Computed values

[r2SCAN] Li on Ru's site in amorphous Ru50Zr50, mean over sites (remark: not checked against measurements; a learned potential made the glass; sites were chosen for an easy hop of the host's atom): attractive interaction energy with a neighbouring Ru vacancy (negative if repulsive) = -0.12 eV
[PBEsol on r2SCAN geometries] substitutional V on the Ru site in amorphous Ru46W28N26, site-averaged (remark: not checked against measurements; a learned potential made the glass; some hops don't start from their lowest state; some hops differ from the host atom's; only 2 sites gave a value; sites were chosen for an easy hop of the host's atom): attractive interaction energy with a neighbouring Ru vacancy (negative if repulsive) = 0.06 eV
[PBEsol on r2SCAN geometries] substitutional In on the Ru site in amorphous Ru72B28, site-averaged (remark: not checked against measurements; a learned potential made the glass; some hops differ from the host atom's; sites were chosen for an easy hop of the host's atom): attractive interaction energy with a neighbouring Ru vacancy (negative if repulsive) = 0.63 eV